Computed values

Calculations on the band of the C-C stretch of CH bonded to two C and Hf (the lower in wavenumber of 2 such; one mode per cell) at the reacting site before the step O-Hf(C5H5)(NMe2)(OH)* + H2O → O-Hf(C5H5)(OH)2* + HNMe2 (earlier: HfCp(NMe2)3 binds at O-H and loses NMe2 as HNMe2, then H2O replaces the grafted group's NMe2 with OH, releasing HNMe2) on (101) surface of α-cristobalite SiO₂ with 4.9 Q³ silanols/nm² (slab model with a cell area of 1.6 nm²) with GGA-PBEsol (remark: such values missed their lab check in r2SCAN+rVV10) yield a harmonic wavenumber of 1134 cm-1.